First-principles data

With transition-state theory on rev-vdW-DF2//r2SCAN+rVV10 (no better than guessing on published processes), we obtain for the initial uptake of bis(diethylamino)silane with no inhibitor on bare W(110) versus amorphous SiO2 with 4.1 OH per nm² (precursor at 10 Pa) (remark: this method missed its lab check on sticking probabilities; first steps on ideal surfaces, not a film's selectivity; one patch of a glass that a learned potential made; the reference surface relaxed to a lower form; the slab has a lower form; this approach missed its lab check on selectivity; uptake on W(110) may be too high) a log10 of the ratio of the uptake rate on W(110) to that on SiO2 at 150 °C of 0.4, a log10 of the ratio of the uptake rate on W(110) to that on SiO2 at 250 °C of 1.7 and a log10 of the ratio of the uptake rate on W(110) to that on SiO2 at 350 °C of 2.7.